DFT results

[DFT-r2SCAN] AgCuIn6 (C2/m): electronic density of states near the Fermi level (within about 0.2 eV) = 0.347 states/eV per atom
[DFT-r2SCAN] Ge3Sn4(001) slab (C2/m), 6.1 Å thick film: electronic density of states near the Fermi level (within about 0.2 eV) = 0.334 states/eV per atom
[non-SCC DFTB+LJ (tight binding)] rhombohedral BN, nanosheet, number of layers: 3: hole effective mass m_h* harmonically averaged over directions = 0.653 m_0
[DFT-r2SCAN] CGe2Si (Cm) (remark: doubtful): electronic density of states near the Fermi level (within about 0.2 eV) = 0.319 states/eV per atom
[DFT-r2SCAN] K4P2Zn(11-20) slab (R-3m), 14.2 Å thick film: IP = 2.81 eV
[DFT-r2SCAN] In6SSe2Te3 (Cm), nanosheet, number of layers: 2: calculated band gap = 1.17 eV
[DFT-PBE] As3Co4S4Sb (R3) (remark: doubtful: it includes the strain energy of another functional's geometry): formation enthalpy = -0.40 eV/atom
[DFT-PBE] ilmenite CdO3Sn(0001) slab (R-3), 20.0 Å thick film (remark: doubtful: it includes the strain energy of another functional's geometry): specific surface energy = 0.48 J m-2
[DFT-PBE] LiScSn (F-43m), neutral Sc vacancy defect, periodic cell with 24 atoms: electronic density of states near the Fermi level (within about 0.4 eV) = 0.400 states/eV per atom
[SevenNet-0 (machine-learned potential)] PbFCl (Pmmn), neutral Cl vacancy, under -2% of biaxial strain in the (100) plane, 24-atom cell, from the pure elements: energy of formation = 1.98 eV
[PBE+D3] claudetite (As2O3) (P21/c): calculated lowest direct band-gap energy E_dir = 3.832 eV [measured: band gap = 4.0 eV (monoclinic)]
[DFT-PBEsol] Co3Ni2Y (Cmmm): cell volume per atom = 13.1 Å³ per atom
[DFT-PBEsol] FeNi(10-10) slab (R-3m), 5.8 Å thick film: electronic density of states near the Fermi level (within about 0.2 eV) = 1.184 states/eV per atom, spin polarization P close to the Fermi level = -72.54 %, largest atomic spin magnetic moment = 2.904 μ_B
[rSCAN] LiCo3Fe3Ge4 (R3m): electronic density of states near the Fermi level (within about 0.4 eV) = 0.639 states/eV per atom, spin polarization P close to the Fermi level = -35.78 %, largest atomic spin magnetic moment = 2.494 μ_B
[PBE+D3(BJ)] Sn2S2SeTe (P3m1), neutral Sn vacancy (next to 3 Se and 3 Te), under -0.75% of biaxial strain in the (0001) plane (on the ordered crystal's own axes), 24-atom cell: avg. 1NN radial relaxation around the defect (+ outward, − inward) = -0.254 angstrom, largest displacement of a host atom = 0.658 angstrom
[PBE+D3(BJ)] Nb3S4Se4Ta (P3m1), neutral interstitial S, periodic cell with 36 atoms: electronic density of states near the Fermi level (within about 0.4 eV) = 0.564 states/eV per atom
[DFT-PBE] HfTi2N3 (P-3m1), (10-10) surface, 10.7 Å film: WF = 4.04 eV
[DFT-PBEsol] InLu2O6Sb (R3): formation enthalpy = -2.48 eV/atom
[PET-MAD-S 1.6 (machine-learned potential)] Cd2S3Sn (P21/m): formation enthalpy = -0.63 eV/atom
[BLYP] MnO4Sn (P2/m): calculated energy gap between occupied and unoccupied states = 0.038 eV
[DFT-r2SCAN] Ru2RhCo2 (R3m), (11-20) surface, 7.8 Å film (remark: doubtful: it includes the strain energy of another functional's geometry): specific surface energy = 2.58 J m-2
[DFT-PBE] Al4C5Hf2 (R-3m), neutral C vacancy defect (next to 3 Al and 3 Hf), 33-atom supercell, referenced to the pure elements: energy of formation = 1.07 eV
[DFT-r2SCAN] O4SiTi (C2/m): length of lattice vector a = 9.571 angstrom, lattice parameter b = 3.701 angstrom, c lattice constant = 7.278 angstrom, mass per unit volume = 3.879 g/cm3, avg. NN distance r_NN = 1.806 angstrom, cell angle beta (conventional cell) = 111.6 °
[PET-OMat-S (machine-learned potential)] C5Nb4P3Ta4 (Cm): cell volume per atom = 13.5 Å³ per atom
[HSE06@PBE] Al3B2GaP6 (Pm): calculated band gap = 1.64 eV
[MACE-MPA-0 (machine-learned potential)] LaO7ScSi2 (C2): bulk modulus B_0 = 133 GPa
[DFT-r2SCAN] Al4As5B (Cm): length of lattice vector a = 6.757 angstrom, lattice parameter b = 3.902 angstrom, c lattice constant = 16.19 angstrom
[DFT-r2SCAN] phenacite-type Ge3N4(0001) slab, 7.7 Å thick film: IP = 6.22 eV
[HSE03] beta-N4Si3(0001) slab, 7.3 Å thick film: calculated lowest direct band-gap energy E_dir = 2.981 eV [measured: bulk N4Si3 (γ, spinel, Fd-3m): band gap = 5.05 eV (direct)]
[optB88-vdW] NiAs-type VP (P63/mmc): electronic density of states near the Fermi level (within about 0.4 eV) = 0.724 states/eV per atom
[DFT-PBEsol] TaCr2 (P63/mmc), neutral Ta vacancy, 36-atom cell: electronic density of states near the Fermi level (within about 0.4 eV) = 0.923 states/eV per atom
[DFT (LDA)] Al2AsSb(010) slab (Cm), 10.6 Å thick film: electronic density of states near the Fermi level (within about 0.2 eV) = 0.449 states/eV per atom